HSE run on Ba2AgSbO6 in I4/m, (100) surface, 8.4 Å film finished: surface energy = 0.96 J/m2